Calculated properties

Crystal & Case & Functional & Remark & in-plane infrared intensity Ix + Iy per cell [km/mol] \\
\hline
α-cristobalite SiO2(101) surface with 4.9 single silanol groups per nm² & band of the C-H stretch of CH bonded to two C and Hf (10 modes per cell) at the reacting site after the step O-H* + HfCp2Me2 → O-Hf(C5H5)2Me* + CH4, cell area 1.6 nm² & DFT-PBEsol & not checked against measurements; the product may have lower forms; rough, from few k-points & 20 \\